Simulation summary

Crystal, Symmetry, Case, Functional, Remark, Result
triclinic Ge₄Se₃S, P1̄, "W interstitial, ordered alloy", r²SCAN+rVV10 with HSE06 band edges, "a lower state may be missing; spin-orbit coupling matters here, and is left out; less sure for a partly filled d or f shell", (0/2-) CTL above the VBM 1.01 eV; (0/2-) CTL below the CBM 0.45 eV
an adatom of F on free-standing monolayer WS2 (2H) under 2% biaxial tension, -, -, r²SCAN+rVV10 + spin-orbit coupling, such values missed their lab check, (+/0) CTL above the VBM 0.28 eV; (+/0) CTL below the CBM 1.15 eV; vacuum-referenced (+1/0) charge transition level -5.51 eV; (0/-) CTL above the VBM 0.88 eV; (0/-) CTL below the CBM 0.54 eV; vacuum-referenced (0/-1) charge transition level -4.91 eV
beta-Ga2O3, C2/m, "Fe on Ga's site next to interstitial H, on the Ga site with 6 O neighbours at a mean 2.00 Å, net spin 4 μB at charge +2 and 5 μB at charge +1", DD-r²SCAN, the pair isn't bound at some charges, (2+/+) CTL above the VBM 0.55 eV; (2+/+) CTL below the CBM 4.99 eV
diamond cubic silicon, Fd3̄m, "C interstitial next to N at a substitutional site, μ_tot(q = 0) = 1 μB, μ_tot(q = -1) = 0 μB", r2SCAN meta-GGA, this method missed its lab check, (0/-) CTL above the VBM 0.72 eV; (0/-) CTL below the CBM 0.06 eV
c-boron nitride, -, "Mn substituting for B, μ_tot(q = +2) = 2 μB, μ_tot(q = +1) = 1 μB", DD-r²SCAN, -, (2+/+) CTL above the VBM 0.78 eV; (2+/+) CTL below the CBM 5.90 eV
wurtzite cadmium sulphide, -, Ag interstitial, HSE06 + a hydrogenic model with r²SCAN's band mass, a lower state may be missing; less sure for a partly filled d or f shell; this method missed its lab check, (+/0) CTL above the VBM 2.20 eV; (+/0) CTL below the CBM 0.03 eV
Zn4SeS3, P-43m, "interstitial Ag, an ordered alloy", G0W0 from r²SCAN + r²SCAN relaxation energies, a lower state may be missing; less sure for a partly filled d or f shell; the host's gap may be too narrow; not converged with the cell's size; not checked against measurements, (+/-) CTL above the VBM 3.15 eV
"interstitial Sn atom in amorphous hydrogenated silicon carbonitride, a-SiCN:H, containing 21 at.% H", -, mean over the most stable site of each cell, DD-PBE0 on r²SCAN geometries, "not checked against measurements; the glass is a bond-switching model; the guest binds to a flaw of the glass in some cells; charge or spin leaves the guest in some cells; a charge between them is left out, as it didn't stay on the guest", (4+/2+) CTL above the VBM 0.73 eV
wurtzite ZnO, P63mc, "Si on Zn's site next to a vacancy of O, net spin 1 μB at charge +3 and 0 μB at charge +2", r2SCAN meta-GGA, one charge is never the lowest (negative U); the pair isn't bound at some charges; this method missed its lab check, (3+/2+) CTL above the VBM 0.23 eV; (3+/2+) CTL below the CBM 1.03 eV
GaAlSb2, P-4m2, "Co on Ga's site, an ordered alloy", HSE06 hybrid DFT, "spin-orbit coupling matters here, and is left out; may be too deep; less sure for a partly filled d or f shell; this method missed its lab check", (0/-) CTL above the VBM 0.08 eV; (0/-) CTL below the CBM 1.01 eV
an extra Ag atom in amorphous SiO2 with one OH group to six Si, -, mean over cells' lowest sites, PBEsol on r²SCAN geometries, not checked against measurements; the glass is a bond-switching model, (+/-) CTL above the VBM 3.80 eV
cubic dysprosia, -, Ru interstitial, r²SCAN with HSE06 band edges, a lower state may be missing; less sure for a partly filled d or f shell; an unsure finite-size correction; the host's gap may be too narrow, (4+/3+) CTL above the VBM 0.67 eV; (4+/3+) CTL below the CBM 4.79 eV; (3+/2+) CTL above the VBM 1.51 eV; (3+/2+) CTL below the CBM 3.94 eV
monoclinic gallium aluminum nitride (GaAl₇N₈), Cm, "Li interstitial, ordered alloy", HSE06 + a hydrogenic model with r²SCAN's band mass, a lower state may be missing; the host's gap may be too narrow; this method missed its lab check, (+/0) CTL above the VBM 5.17 eV; (+/0) CTL below the CBM 0.06 eV
alpha-beryllium oxide, -, Sc substituting for Be, G0W0 from r²SCAN + r²SCAN relaxation energies, less sure for a partly filled d or f shell; the host's gap may be too narrow; not converged with the cell's size; not checked against measurements, (+/0) CTL above the VBM 7.70 eV
Pb2ZrTiO6, R3m, Pd on Ti's site, G0W0 from r²SCAN + r²SCAN relaxation energies, less sure for a partly filled d or f shell; a charge may not be stable; the host's gap is unsure; not converged with the cell's size; not checked against measurements, (0/-) CTL above the VBM 2.16 eV
B-Nb2O5, C2/c, interstitial Fe, DD-RSH-CAM, a lower state may be missing; less sure for a partly filled d or f shell; this method missed its lab check, (3+/2+) CTL above the VBM 3.64 eV; (3+/2+) CTL below the CBM 1.17 eV